DFT results

Q: What does r2SCAN with a full core hole give for an O atom (of a hydroxyl; neighbours Ga at 1.89 Å (which has 5 O), In at 2.08 Å (5 O); H at 1.013 Å; 1.01 Å from the defect) at interstitial H (charge +1; as a hydroxyl; nearest metals Ga at 2.5 Å, In at 2.6 Å, In at 2.7 Å, In at 2.9 Å and Ga at 2.9 Å) in non-crystalline InGaZnO4 (broadening width 1 eV, energies corrected to reproduce the experimental peak in ZnO) (remark: such values missed their lab check; a learned potential made the glass; includes a lasting rearrangement of the glass)?
A: The O K-edge absorption onset at a cross section of 0.25 Mb is 532.72 eV, the center of gravity of the O K-edge absorption from 528 to 548 eV is 539.88 eV, the O K-edge XAS peak position (1st of 3 peaks) is 535.5 eV, the position of the 2nd of 3 oxygen K-edge absorption peaks is 540.0 eV and the energy of the 3rd of 3 absorption maxima at the oxygen K edge is 545.3 eV.